Calculated properties

| Crystal | Symmetry | System | Theory | Remark | Height of the crossing point above the initial-state minimum in the configuration coordinate diagram, hole capture at q = -4 [eV] |
|---|---|---|---|---|---|
| HfO2 | Pca21 | vacancy of Hf, net spin 1 μB at charge -3 and 0 μB at charge -4, in a metastable form at charge -4 | HSE | one charge is never the lowest (negative U); the carrier changes its orbital on the way; from an extrapolated curve; such barriers missed their lab check, and real ones can be far lower | 0.03 |